H substituted for one Si atom in the top plane of the Si-terminated MnP-type RhSi(011) surface, axes b < a < c, H sits at the side of the vacancy, whose formation is included; BEEF-vdW on rescaled rev-vdW-DF2 geometries (remark: the same calculation in rev-vdW-DF2 missed its lab check on pure metals); E_f(H_Si) with μ_H = ½ E(H2, g) and μ_Si from bulk Si: 1.57 eV; segregation energy relative to the equivalent site 4.2 Å below the surface (negative if this site is favored): -1.00 eV
m-zirconium dioxide, H_O defect, threefold O site, charge -1, no free-carrier scattering, 1e20 defects/cm³; HSE06 (partly with r²SCAN force constants) + T-matrix and Boltzmann transport (remark: the same calculation in r2SCAN missed its lab check on dopants that give free carriers; the change in the bonds probably reaches beyond the atoms calculated; the host's anharmonic force constants fit less well than usual); average inverse relaxation time for phonon-defect scattering at 1.5 THz (mass term only): 0.014 ns⁻¹; average inverse relaxation time for phonon-defect scattering at 2 THz (mass term only): 0.043 ns⁻¹; average inverse relaxation time for phonon-defect scattering at 3 THz (mass term only): 0.24 ns⁻¹; average inverse relaxation time for phonon-defect scattering at 4 THz (mass term only): 3.3 ns⁻¹; average inverse relaxation time for phonon-defect scattering at 6 THz (mass term only): 9.2 ns⁻¹; average inverse relaxation time for phonon-defect scattering at 8 THz (mass term only): 22 ns⁻¹
single-layer GaS topped by a parallel PtS2 monolayer that slides to take the stacking sequence from AbbA BcA to AbbA CaB, sites lettered from the bottom, anions in capitals, strained to a common lattice; optB86b-vdW (remark: not checked against measurements); peak interlayer shear stress (out of AbbA BcA stacking): 426 MPa
hydroxylated α-Al2O3(0001), with 15.3 bridging OH per nm², C atom (in C3H8HfN; bonded to 3 H and N) of the adsorbed product of the step O-H* + (O)2Hf(NEtMe)2* → (O)3Hf(NEtMe)* + HNEtMe (earlier: Hf(NEtMe)4 binds at O-H and loses NEtMe as HNEtMe, then the grafted group loses NEtMe as HNEtMe to another O-H), coverage 0.73 per nm²; PBEsol ΔSCF on r²SCAN+rVV10 geometries (remark: not checked against measurements; the product may have lower forms); C 1s CLS referenced to C bonded to 3 H and N in free Hf(NMeEt)4, average of 4 like atoms: -1.02 eV
Ru solute at the Rh(111)∥BLG coincidence-lattice interface, one solute atom per 0.81 nm², matched at 13:16 surface cells, rotated by 13.9°, graphene strained by -1.6% and -1.6%; r²SCAN+rVV10 (remark: not checked against measurements; an idealized interface, with no sites tried inside the graphene); segregation energy at the most stable site, relative to a substitutional site in bulk Rh (negative = favorable segregation): -0.12 eV
C in Fd-3m, O on C's site next to Sn on C's site, charge +1, spin 1/2, about Cs symmetry; PBEsol on HSE06 geometries; total spin-up minus spin-down population of the C atoms: 0.89 electrons; total spin-up minus spin-down population of the O atoms: 0.09 electrons; total spin-up minus spin-down population of the Sn atoms: 0.02 electrons
the reaction Ru(CO)4* → Ru(CO)3* + CO* on Ru(0001) precovered with 7.9 CO per nm², 1.02 nm² cell; harmonic transition-state theory on optB88-vdW//rev-vdW-DF2 (remark: the same calculation in rev-vdW-DF2 missed its lab check on clean surfaces' barriers; a ligand is bound by another atom than usual; only an estimate, as no saddle converged; may be too fast, as any rise to the separated fragments isn't counted); lg(k_fwd/s⁻¹) at 200 °C: 9.6; lg(k_fwd/s⁻¹) at 300 °C: 10.1; lg(k_fwd/s⁻¹) at 400 °C: 10.4
single O vacancy in the near-interface region of an amorphous SiO2/(-201)-oriented β-Ga2O3 structure, 6.1 Å into the β-Ga2O3 from interface 1, at a site bonded to 4 Ga; HISS (remark: one site in one model; not converged with the cell's size; the same calculation in HSE06 missed its lab check); U_eff (q = +1): -1.21 eV
zincblende indium(III) phosphide in F-43m, Al_i defect, charge +3; HSE06 (partly with r²SCAN force constants) + T-matrix (remark: not checked against measurements; the defect's scattering is probably a little low; a charged defect's resonance can depend on the cell's size); frequency of the lowest phonon-scattering resonance, sharp or broad, determined from scattering phase shifts: 3.4 THz
SiHCl3* → SiCl3* + H* on Co/Si-terminated CoSi(100) with 1.9 EtCp/nm² preadsorbed, 1.56 nm² cell; rev-vdW-DF2 (remark: this method missed its lab check on clean surfaces' barriers; any barrier to entering the layer is left out); TS energy vs. gas-phase reactant: -0.15 eV
clean W(110) surface, one impact of a neutral 25 eV Xe atom, incident along the normal, on a line that passes 0.87 Å from W at the top and 0.84 Å from W 2.1 Å below the top, slab at 0 K, depths below the host's highest atom, negative above it; r²SCAN molecular dynamics (remark: one trajectory, not a mean); kinetic energy (KE) of the bombarding particle after 1.3 fs: 25.05 eV; kinetic energy (KE) of the bombarding particle after 11.6 fs: 25.06 eV; kinetic energy (KE) of the bombarding particle after 22.3 fs: 24.99 eV; kinetic energy (KE) of the bombarding particle after 33 fs: 24.45 eV; kinetic energy (KE) of the bombarding particle after 44.1 fs: 20.56 eV; kinetic energy (KE) of the bombarding particle after 54.8 fs: 8.27 eV
clean, distorted cubic TaN(100) surface, C atom (bonded to 2 H, N and C; one of 4 alike) of intact adsorbed Hf(NEtMe)4, coverage 0.65 per nm²; RPBE ΔSCF on r²SCAN+rVV10 geometries (remark: its lab check passed, but had no case like this; the thin slab distorts; the surface is metastable, as it has a lower form; the slab is probably too thin, so it may be 0.4 eV off; the hole is probably overscreened in this small cell); binding energy of the C 1s photoemission line (zero at the Fermi level, calibrated using one measured line): 286.52 eV